{"compound": "C₃₀H₁₂O₄", "space_group": "P1̄", "system": "pressurized to 4 GPa", "method": "non-SCC DFTB+LJ (tight binding)", "remark": "doubtful", "hole mass (harmonic mean over directions) [m_e]": 3.264}
{"compound": "Pb₂CdO₃", "space_group": "I4/mmm", "method": "MS2", "hole mass (harmonic mean over directions) [m_e]": 0.477}
{"compound": "Rb₂TiWN₄", "space_group": "I4̄", "method": "PBEsol", "hole mass (harmonic mean over directions) [m_e]": 0.676}
{"compound": "C₄H₄N₆S₂", "space_group": "C2/c", "system": "pressurized to 2 GPa", "method": "r²SCAN+rVV10", "remark": "doubtful", "hole mass (harmonic mean over directions) [m_e]": 2.280}
{"compound": "CsGaTe2", "space_group": "Ama2", "system": "+0.75% shear strain between [100] and [001]", "method": "r2SCAN", "hole mass (harmonic mean over directions) [m_e]": 0.922, "energy relative to the unstrained cell [meV/atom]": -0.002, "shear stress [GPa]": 0.001}
{"compound": "Mg₂GeO₄", "space_group": "I4̄2d", "method": "LDA", "remark": "doubtful", "hole mass (harmonic mean over directions) [m_e]": 3.089}
{"compound": "TlZnSbBr6", "space_group": "P312", "method": "LDA", "hole mass (harmonic mean over directions) [m_e]": 2.686}
{"compound": "C₃₄H₄₄", "space_group": "P1̄", "method": "HISS", "remark": "doubtful", "hole mass (harmonic mean over directions) [m_e]": 7.132}
{"compound": "Ge₆TiTe₈", "space_group": "R3̄", "method": "r²SCAN+rVV10", "hole mass (harmonic mean over directions) [m_e]": 0.416}
{"compound": "Sr₂CdZnO₂S₂", "space_group": "P3m1", "method": "r²SCAN+rVV10", "hole mass (harmonic mean over directions) [m_e]": 0.620, "shear modulus (Hill average) [GPa]": 29.99, "Young's modulus (Hill average) [GPa]": 78.71, "elastic constant C11 [GPa]": 115.1, "elastic constant C12 [GPa]": 54.80}
{"compound": "La₄Ti₃O₁₂", "space_group": "R3̄", "system": "under biaxial strain of -0.8% in the (0001) plane", "method": "r2SCAN", "remark": "doubtful", "hole mass (harmonic mean over directions) [m_e]": 1.485}
{"compound": "CsNa₂SbSe₄", "space_group": "I4̄2m", "method": "PBEsol", "hole mass (harmonic mean over directions) [m_e]": 1.834, "shear modulus (Hill average) [GPa]": 7.37, "Young's modulus (Hill average) [GPa]": 19.50, "elastic constant C11 [GPa]": 37.97, "elastic constant C12 [GPa]": 18.48}